Computed values

Crystal	Space group	Theory	Remark	net spin moment [μB per atom]
trigonal InSiSe3	P-31m	rev-vdW-DF2	-	0.0
triclinic KTe2F9	P-1	r2SCAN+rVV10	-	0.0
orthorhombic ordered ZnTe0.8S0.2	Imm2	r2SCAN+rVV10	-	0.0
monoclinic Ca2CrWO6	P2_1/c	HSE06	the magnetic order is undecided	0.2
Ho2GeSi	Amm2	r²SCAN	4f moments left out	0.0
monoclinic Lu2MgTe4	P2/m	r2SCAN+rVV10	-	0.0
orthorhombic Sr8Pd23TaO32	Imm2	r²SCAN	-	0.0
rhombohedral Sc2O	R-3m	r2SCAN+rVV10	-	0.0